## Pca21-phase ZrO2 with Ta on 12.5% and vacancies on 3.12% of the cation sites, the vacancies compensating the dopant charge, unstressed, disorder represented by a single Zr27Ta4O64 quasirandom cell
r2SCAN+rVV10 results
mean Born charge of tantalum: 6.44 e
mean Born charge of zirconium: 5.39 e
mean Born charge of oxygen: -2.67 e

## Ta:HfO2, tetragonal P42/nmc, 12.5% cation-site substitution with 3.12% cation-site vacancies as charge compensation, unstressed, disorder represented by a single Hf27Ta4O64 quasirandom cell
r2SCAN+rVV10 results
remark: the tetragonal cell is distorted, and is tetragonal only on average
mean Born charge of tantalum: 6.29 e
mean Born charge of hafnium: 5.26 e
mean Born charge of oxygen: -2.61 e

## polar Pca2₁ phase of ZrO2 with 3.12 cat.% Ta and N on 1.56% of anion sites, unstressed, disorder represented by a single Zr31TaO63N quasirandom cell
r2SCAN+rVV10 results
mean Born charge of tantalum: 6.18 e
mean Born charge of zirconium: 5.38 e
mean Born charge of oxygen: -2.70 e
mean Born charge of nitrogen: -3.29 e